We ran HSE06 on the (110) surface of ZrCu2Zn (Fm-3m) (4.3 Å film) (remark: doubtful) and found that its near-Fermi-level density of states (DOS, window half-width ≈ 0.2 eV) is 0.390 states/eV per atom.